Pt4NbV3 (I4/mmm) was studied in DFT (r2SCAN), where its D$_{calc}$ equals 14.61 g/cm³, its mean nearest-neighbor separation equals 2.713 Å, its lattice constant a equals 5.427 Å, its lattice constant c equals 7.920 Å and its avg. NN distance at the Pt site (12 neighbors) equals 2.742 Å.

Within DFT (r2SCAN), monoclinic Sr$_5$CaAg$_4$In$_2$ (C2/m) is found to have a D$_{calc}$ of 5.248 g/cm³, a mean nearest-neighbor separation of 3.286 Å, a lattice constant a of 11.13 Å, a lattice constant b of 7.720 Å, a lattice constant c of 8.844 Å and a ∠(a, c) of the conventional cell of 108.4 degrees.

Within DFT (r2SCAN), rhombohedral Sn$_7$Se$_5$Te$_2$ (R$\bar{3}$m) is found to have a D$_{calc}$ of 6.139 g/cm³, a mean nearest-neighbor separation of 3.047 Å, a lattice constant a of 4.330 Å, a lattice constant c of 74.02 Å and an avg. NN distance at the Sn site (6 neighbors) of 3.060 Å.

Within HSE06+D3, trigonal AlTe (P$\bar{3}$m1) is found to have a D$_{calc}$ of 4.032 g/cm³, a mean nearest-neighbor separation of 2.607 Å, a lattice constant a of 4.089 Å, a lattice constant c of 8.792 Å and a mean first-shell distance ⟨R⟩ for the Al site of 2.544 Å.

Within DFT (r2SCAN), rhombohedral ScGaO$_3$ (R$\bar{3}$c) is found to have a D$_{calc}$ of 5.258 g/cm³, a mean nearest-neighbor separation of 1.971 Å, a lattice constant a of 5.268 Å, a lattice constant c of 12.82 Å and an avg. NN distance at the Sc site (3 neighbors) of 2.011 Å.

Within DFT (r2SCAN), monoclinic InGa$_3$Al$_2$Sb$_6$ (Cm) is found to have a D$_{calc}$ of 5.102 g/cm³, a mean nearest-neighbor separation of 2.671 Å, a lattice constant a of 22.86 Å, a lattice constant b of 4.399 Å, a lattice constant c of 7.610 Å and a ∠(a, c) of the conventional cell of 109.4 degrees.

rhombohedral InAl$_7$As$_5$Bi$_3$ (R3m) was studied in DFT (r2SCAN), where its D$_{calc}$ equals 5.051 g/cm³, its mean nearest-neighbor separation equals 2.521 Å, its lattice constant a equals 4.229 Å, its lattice constant c equals 83.11 Å and its avg. NN distance at the Bi site (4 neighbors) equals 2.692 Å.

Mg3HgTe4 (Cmmm) was studied in DFT (r2SCAN), where its D$_{calc}$ equals 5.978 g/cm³, its mean nearest-neighbor separation equals 2.936 Å, its lattice constant a equals 8.451 Å, its lattice constant b equals 12.17 Å, its lattice constant c equals 4.234 Å and its avg. NN distance at the Te site (6 neighbors) equals 3.010 Å.

monoclinic LiAs$_3$O$_8$ (C2/m) was studied in DFT (r2SCAN) (remark: doubtful: two programs disagree under PBEsol), where its D$_{calc}$ equals 4.221 g/cm³, its mean nearest-neighbor separation equals 1.710 Å, its lattice constant b equals 5.265 Å, its lattice constant c equals 6.802 Å, its ∠(a, c) of the conventional cell equals 94.62 degrees and its avg. NN distance at the Li site (2 neighbors) equals 1.891 Å.

trigonal Ga$_4$P$_2$AsSb (P3m1) was studied in DFT (r2SCAN), where its D$_{calc}$ equals 4.870 g/cm³, its mean nearest-neighbor separation equals 2.420 Å, its lattice constant a equals 4.001 Å, its lattice constant c equals 13.22 Å and its avg. NN distance at the Ga site (4 neighbors) equals 2.462 Å.

monoclinic AlBiSe$_3$ (C2/m) was studied in rVV10, where its D$_{calc}$ equals 5.297 g/cm³, its mean nearest-neighbor separation equals 2.561 Å, its lattice constant a equals 15.43 Å, its lattice constant b equals 3.748 Å, its lattice constant c equals 10.95 Å and its ∠(a, c) of the conventional cell equals 110.6 degrees.

Ta4Pt (Fmmm) was studied in DFT (r2SCAN), where its D$_{calc}$ equals 17.53 g/cm³, its mean nearest-neighbor separation equals 2.782 Å, its lattice constant a equals 3.547 Å, its lattice constant b equals 4.423 Å, its lattice constant c equals 22.19 Å and its avg. NN distance at the Pt site (14 neighbors) equals 2.972 Å.

hexagonal NbCu$_3$ (P6$_3$/mmc) was studied in DFT (r2SCAN), where its D$_{calc}$ equals 8.856 g/cm³, its mean nearest-neighbor separation equals 2.581 Å, its lattice constant a equals 5.436 Å, its lattice constant c equals 4.155 Å and its avg. NN distance at the Cu site (12 neighbors) equals 2.654 Å.

tetragonal CuAu$_2$In (P4/mmm) was studied in DFT (r2SCAN), where its D$_{calc}$ equals 13.98 g/cm³, its mean nearest-neighbor separation equals 2.848 Å, its lattice constant a equals 4.204 Å, its lattice constant c equals 3.844 Å and its avg. NN distance at the Cu site (12 neighbors) equals 2.890 Å.

NaLi3Cu4S4 (C2/m) was studied in hybrid DFT (HSE06), where its D$_{calc}$ equals 3.779 g/cm³, its mean nearest-neighbor separation equals 2.426 Å, its lattice constant a equals 15.63 Å, its lattice constant b equals 3.860 Å, its lattice constant c equals 6.841 Å and its ∠(a, c) of the conventional cell equals 114.8 degrees.

Within DFT (r2SCAN), orthorhombic Ba$_3$CaS$_4$ (Cmmm) is found to have a D$_{calc}$ of 3.929 g/cm³, a mean nearest-neighbor separation of 3.072 Å, a lattice constant a of 8.860 Å, a lattice constant b of 12.51 Å, a lattice constant c of 4.425 Å and an average bond length from Ba to its 6 closest atoms of 3.169 Å.